compound & symmetry & system & functional & remark & quadrupole coupling eQVzz/h of ⁴⁷Ti [MHz] \\
\hline
monoclinic ZrO$_{2}$ & - & Si$_\text{Zr}$-Ti$_\text{Zr}$ associate, charge +1, spin 1/2, about C1 symmetry, nucleus: Ti with 6 O at 1.81 to 2.29 Å, part of the defect, 4.85 Å from the atom with the most spin & r²SCAN on HSE06 geometries & not checked against measurements; a lower, rearranged state exists & 33.6 \\
zincblende GaP & - & Ti$_\text{Ga}$, charge -1, spin 1, about Td symmetry, nucleus: Ti with 4 P at 2.45 Å, part of the defect and with the most spin & DD-PBE0 on HSE06 geometries & not checked against measurements & 0.00 \\
rutile TiO2 & P42/mnm & vacancy of O, charge 0, spin 1, about C1 symmetry, nucleus: Ti with 6 O at 1.98 to 2.05 Å, 7.52 Å from the atom with the most spin & r²SCAN on HSE06 geometries & not checked against measurements & 18.6 \\
o-HfO$_{2}$ & #29 & F$_\text{O}$-Ti$_\text{Hf}$ associate, charge 0, spin 1/2, on the O site with 3 Hf at a mean 2.10 Å, about C1 symmetry, nucleus: Ti with 6 O at 2.04 to 2.39 Å and 1 F at 2.15 Å, part of the defect and with the most spin & PBEsol on HSE06 geometries & not checked against measurements; the electron may be partly the host's own & 45.0 \\